## interstitial oxygen near the interface between amorphous ZrO₂ and the underlying amorphous Al₂O₃, 4.3 Å into the amorphous ZrO2 from interface 1, bonded to 1 O + 2 Zr at charge +2, bonded to 3 Zr at charge -2
TASK results
remark: one site in one model; one charge is only metastable; the glass itself may hold the carrier; includes a wider rearrangement of the stack; the defect moves or rebonds away from this site; its depth differs with its charge; the same calculation in HSE06 missed its lab check
(+2/+1) charge transition level above the a-ZrO₂ VBM: -0.02 eV
(+2/0) charge transition level above the a-ZrO₂ VBM: -0.03 eV